Calculated properties

PBE0-D3(BJ)//ωB97X-D3(BJ) gives the gas-phase dissociative electron attachment e⁻ + Sc(MeCp)3 → Sc(MeCp)2 + MeCp⁻ (remark: not checked against measurements) a thermochemical threshold at 0 K of 1.34 eV.

ωB97M-V/SMD//B3LYP-D4 predicts that the aqueous cleavage of the Si-O bond of SiF3-OSiH3 (a cluster model of SiO2) by water (helped by F⁻) (3 further explicit waters, etchant at 1 mol/L, associative path) (remark: this method missed its lab check) has a relative Gibbs energy of intermediate 4 (adduct, 25 °C, separated reactants taken as zero) of -16.4 kJ mol⁻¹, a free energy of intermediate 5 (adduct) at 25 °C with respect to the separated reactants of 22.4 kJ mol⁻¹, a G(TS6, Si-O breaking) − G(separated reactants) at 25 °C of 22.8 kJ mol⁻¹ and a G(product complex) − G(separated reactants) at 25 °C of -10.4 kJ mol⁻¹.

vdW-DF2 gives adsorbed Mo(CO)₆ on bare Pt(111) (molecularly adsorbed at 0.94 per nm²) (remark: at best metastable, as a reacted form is lower in r2SCAN+rVV10) a shortest interfacial C-Pt bond, adsorbate C to substrate Pt of 2.00 angstrom.

binary-encounter-Bethe (BEB) theory on Hartree-Fock orbitals with an ωB97M-V threshold predicts that gaseous In(OMe)3 (name: trimethoxoindium) (remark: not checked against measurements) has a σ$_{max}$ (total electron-impact ionization) of 17.4 Å² and an electron ionization (EI) cross-section peak energy of 86 eV.

PBEsol on rescaled r2SCAN geometries predicts that a freestanding 0.91-nm-thick (110)-oriented thin film of MoSi$_{2}$ (moly disilicide) (I4/mmm, #139) (4 ML thick) has an electronic density of states at the Fermi energy, N(E$_{F}$) of 0.333 states/(eV atom).

HSE06 on r2SCAN geometries predicts that an O atom (bonded to 2 In, 1 Ga and 1 Zn; to 1 In and 3 Zn without the defect; 3.54 Å from the defect) at interstitial H (charge -1; as a hydroxyl; nearest metals Ga at 2.3 Å, In at 2.7 Å, In at 2.7 Å, Zn at 3.1 Å and In at 3.2 Å) in a-InGaZnO (In:Ga:Zn = 3:1:2) (remark: such values missed their lab check; a learned potential made the glass; metals trap two of the electrons, and in HSE06 such forms are almost never as stable as charge +1; includes a lasting rearrangement of the glass) has an oxygen-17 quadrupolar coupling C_Q of 2.04 MHz.

transition-state theory on r2SCAN+rVV10 gives the reaction Si-H + HBr → Si-Br + H2 of one molecule with one Si-H bond in Si$_{44}$N$_{62}$H$_{26}$ model of a-SiN:H with 20% hydrogen content (attack at Si with bonds of 1.48 Å to H and 1.72, 1.73 and 1.75 Å to N, leaving H attached to 1 Si, at one 1.48 Å bond selected for a low-energy TS) (remark: not checked against measurements; the glass is a bond-switching model; may be several orders of magnitude too high; no tunnelling or back reaction) a log10 of the reaction rate constant k in s⁻¹ at 25 °C, starting from the molecular precursor state beside the bond of -11.8 and a log₁₀ of the pseudo-first-order rate constant per bond in s⁻¹, in equilibrium with gas at 1 bar and 25 °C of -11.8.

ωB97X-D3(BJ) predicts that gaseous GeOI (name: iodooxogermanium) has a Ge Hirshfeld charge of 0.41 e, an O Hirshfeld charge of -0.38 e, an I Hirshfeld charge of -0.04 e, a spin population (Hirshfeld) of the germanium atom of 0.36, a spin population (Hirshfeld) of the oxygen atom of 0.34 and a spin population (Hirshfeld) of the iodine atom of 0.30.

ωB97X-D3(BJ) gives gaseous AlH(OMe)2 (name: hydridodimethoxoaluminium) a zero-point vibrational energy of 2.498 eV.

r2SCAN+rVV10 gives the reaction Si-O + HBr → Si-Br + H-O of one molecule with one Si-O bond in phosphosilicate glass with one P to eight Si (modelled as Si32P4O74) (at one 1.63 Å bond picked for a low transition state, with the attacked Si bonded to 4 O, and the leaving O to 2 Si at an angle of 126° to the bond, before the molecule comes) (remark: the glass is a bond-switching model) a net atomic charge on the attacked Si (Bader) of 3.27 e and a Bader charge of the leaving oxygen of -1.62 e.

r2SCAN-D4//ωB97X-D3(BJ) predicts that gaseous PbOF2 (name: difluorooxolead) (remark: not checked against measurements) has a vertical ionization potential of 11.03 eV, a first adiabatic ionization energy of 10.79 eV, an EA_v of 2.50 eV and an adiabatic electron affinity E$_{ea}$ of 4.04 eV.

r2SCAN + Boltzmann transport with a constant relaxation time predicts that LiAu3 (Pm-3m) (r2SCAN structure) (remark: this method missed its lab check on Hall coefficients for a constant mean free path; the mean Hall coefficient's sign depends on the scattering that is assumed) has an ordinary low-field Hall coefficient R$_{H}$ at 295 K (negative for electrons) of 0.867 ×10⁻¹⁰ m³/C.

r²SCAN gives an O atom (bonded to 1 In, 1 Ga and 1 Zn; 2.93 Å from the defect) at an O vacancy (charge +2; the missing O was bonded to 1 In, 2 Ga and 1 Zn; nearest metals Ga at 2.3 Å, In at 2.4 Å, Ga at 2.5 Å, Ga at 2.8 Å and Zn at 2.9 Å) in amorphous InGaZnO$_{4}$ (a-InGaZnO$_{4}$) (remark: such values missed their lab check; a learned potential made the glass) an oxygen-17 quadrupolar coupling C_Q of 4.54 MHz and an EFG tensor asymmetry of 0.66.

LAK + Boltzmann transport with a constant mean free path predicts that breithauptite (NiSb) (P63/mmc) (r2SCAN structure) (remark: the same calculation in r2SCAN missed its lab check; the mean Hall coefficient's sign depends on the scattering that is assumed) has an ordinary low-field Hall coefficient R$_{H}$ for B ∥ a at 295 K (negative for electrons) of 0.930 ×10⁻¹⁰ m³/C, an ordinary Hall coefficient R$_{0}$ in the low-field limit (T = 295 K, H ∥ c, negative for electrons) of -0.820 ×10⁻¹⁰ m³/C and an ordinary ⟨R$_{H}$⟩ (295 K, B → 0, orientation average) of 0.346 ×10⁻¹⁰ m³/C.

PBEsol gives AlN (wurtzite), Mg content 4.17% and Ge content 4.17% of cation sites (zero stress, one Al$_{44}$Mg$_{2}$Ge$_{2}$N$_{48}$ special quasirandom structure (SQS)) (remark: the same calculation in HSE06 missed its lab check) a calculated bandgap energy (counting any defect levels) of 3.62 eV.

HSE06 gives a near-interface Si dangling bond with two Si and one Ge back-bonds at SiO$_{2}$ on Si-strained Si$_{0.5}$Ge$_{0.5}$(001) (0.8 angstroms inside the Si$_{0.5}$Ge$_{0.5}$ from interface 2) (remark: one site in one model; this method failed its lab check on Si and SiC) a vertical CTL from q = 0 to q = -1 with respect to the Si$_{0.5}$Ge$_{0.5}$ VBM of 0.70 eV, a reorganisation energy released in charge state -1 after vertical charge transition from 0 of 0.29 eV, a vertical CTL from q = -1 to q = 0 with respect to the Si$_{0.5}$Ge$_{0.5}$ VBM of 0.05 eV, a reorganisation energy released in charge state 0 after vertical charge transition from -1 of 0.36 eV and a mass-weighted displacement ΔQ between charge states 0 and -1 of 2.7 amu^½ Å.